DFT results

formula  space group  functional  result  experiment
ZnCo2W  #225  r²SCAN  calculated density 12.38 g/cm^3; energy above the convex hull of competing phases 67 meV/atom; cohesive energy 4.67 eV/atom; electronic DOS g(EF) 0.21 per eV per atom  -
KBa7Bi4Sc4O24  P-43m  r²SCAN  calculated density 6.77 g/cm^3; energy above the convex hull of competing phases 21 meV/atom; cohesive energy 5.27 eV/atom; electronic DOS g(EF) 0.36 per eV per atom  -
CuCa16Ba7Br48  #8  r2SCAN0  calculated density 3.46 g/cm^3; energy above the convex hull of competing phases 39 meV/atom  -
Ti12V2Mo2N15  Immm  r²SCAN  calculated density 5.98 g/cm^3; energy above the convex hull of competing phases 45 meV/atom; cohesive energy 6.46 eV/atom; electronic DOS g(EF) 0.36 per eV per atom  -
Os3Nd2B5  #5  r²SCAN  calculated density 10.63 g/cm^3; energy above the convex hull of competing phases -12 meV/atom; electronic DOS g(EF) 0.39 per eV per atom  -
rock-salt PbTe  #225  r2SCAN+rVV10  calculated density 8.13 g/cm^3; cohesive energy 3.29 eV/atom  density = 8.16 g/cm³ (300 K), cohesive energy = 2.41 eV per atom (heats of formation)
RhNi3  #221  r²SCAN  calculated density 10.03 g/cm^3; cohesive energy 4.83 eV/atom; electronic DOS g(EF) 1.116 per eV per atom  -
TaCu7P4  P-43m  r²SCAN  calculated density 7.31 g/cm^3; energy above the convex hull of competing phases 47 meV/atom; cohesive energy 4.28 eV/atom  -
Hg3Y2Na2  #123  r2SCAN+rVV10  calculated density 7.49 g/cm^3; energy above the convex hull of competing phases 21 meV/atom; cohesive energy 2.29 eV/atom; electronic DOS g(EF) 0.49 per eV per atom  -
V2AlO4  #10  r²SCAN  calculated density 4.73 g/cm^3; energy above the convex hull of competing phases 187 meV/atom; cohesive energy 6.12 eV/atom; electronic DOS g(EF) 0.16 per eV per atom  -
Gd2RbCsO4  #187  r²SCAN  calculated density 6.74 g/cm^3; energy above the convex hull of competing phases 1 meV/atom; cohesive energy 5.44 eV/atom  -
antiperovskite Sr3GeO  #62  r2SCAN+rVV10  calculated density 4.58 g/cm^3; energy above the convex hull of competing phases -22 meV/atom; cohesive energy 4.18 eV/atom  -